Hf3Zr2C2N3 (space group Cm), +3% biaxial strain in the (100) plane | DFT-PBE | computed energy gap: 0.0 eV
Pd2CoSi6 (space group Immm) | MACE-MPA-0 (machine-learned potential) (remark: without LO-TO splitting) | highest Γ-point phonon frequency: 331 cm⁻¹
CaPd2Ge2 (space group I4/mmm), -1.5% biaxial strain in the (001) plane | DFT-PBEsol | volume per atom: 18 Å³/atom
Al8Zn15Eu6Si (space group Fm-3m) | PBE+U | unit cell dimension a: 13.32 Å